{"formula": "the gas-phase protolysis InF3 + CH3OH → In(CH3O)F2 + HF", "xc": "ωB97M-V//ωB97X-D3(BJ)", "Gibbs energy of reaction at 200 °C and 1 bar [kJ/mol]": 28.4, "Gibbs energy of reaction at 300 °C and 1 bar [kJ/mol]": 29.6, "Gibbs energy of reaction at 400 °C and 1 bar [kJ/mol]": 30.7}